amorphous InZnO_x (In/Zn = 1/3), Zn atom (bonded to 4 O; 2.41 Å from the defect) at interstitial H (charge +1; as a hydroxyl; nearest metals Zn at 2.3 Å, Zn at 2.4 Å, Zn at 2.5 Å, Zn at 2.6 Å and Zn at 2.7 Å)
functional: DFT-r2SCAN
remark: not checked against measurements; a learned potential made the glass; without the cell's charged background, about 0.2 eV higher per unit of positive charge; with the core hole its sign may differ
Zn 1s binding energy shift in the initial-state approximation, relative to the Zn mean in the pristine film: -0.15 eV
initial-state ΔBE(Zn 1s) vs. the same atom without the defect: 0.40 eV

a-InGaZnO4 (cooling rate 3 K/ps), Zn atom (bonded to 4 O; 3.95 Å from the defect) at an O vacancy (charge 0; the missing O was bonded to 2 Ga and 1 Zn; nearest metals Zn at 1.4 Å, Ga at 1.6 Å, Ga at 2.6 Å, Ga at 3.2 Å and Zn at 3.5 Å)
functional: DFT-r2SCAN
remark: not checked against measurements; a learned potential made the glass; with the core hole its sign may differ
Zn 1s binding energy shift in the initial-state approximation, relative to the Zn mean in the pristine film: 0.06 eV
initial-state ΔBE(Zn 1s) vs. the same atom without the defect: -0.25 eV